{"compound": "CrI6Ir", "space_group": "No. 5", "method": "r2SCAN+U+rVV10", "effective electron mass at 6° to the [101] direction [m₀]": 1.1, "electron effective mass along the b axis [m₀]": 3.3, "effective electron mass at 7° to the [10−1] direction [m₀]": 13}
{"compound": "Ca(AsF6)(BF4)", "space_group": "Pnma", "method": "r2SCAN", "electron effective mass along the b axis [m₀]": 1.2, "effective mass of electrons along the crystallographic c axis [m₀]": 1.3, "electron effective mass along [100] [m₀]": 1.4}
{"compound": "Cd2FeI6", "space_group": "No. 12", "method": "r2SCAN+U+rVV10", "electron effective mass along the b axis [m₀]": 0.70, "electron effective mass along [100] [m₀]": 2.5}
{"compound": "YAcCr2O8", "space_group": "F222", "method": "r2SCAN+U", "electron effective mass along [100] [m₀]": 1.9, "effective mass of electrons along the crystallographic c axis [m₀]": 19, "electron effective mass along the b axis [m₀]": 23}